First-principles data

Formula & Space group & Case & Method & Calculated bandgap energy [eV] \\
\hline
PdTe5 & #12 & -1% isotropic strain within the (001) plane & v2-sregTM & 0.00 \\